r2SCAN+rVV10 predicts that Ru(acac)3 adsorbed on Ru(0001), with a full layer of H in fcc hollows (coverage 0.63 per nm², intact) has a minimum non-bonding separation of adsorbate H from surface Ru of 3.06 Å, a largest Ru-O bond length change upon adsorption of -0.026 Å, a largest C-O bond length change upon adsorption of 0.017 Å and a maximum change in C–C bond length upon adsorption of 0.013 Å.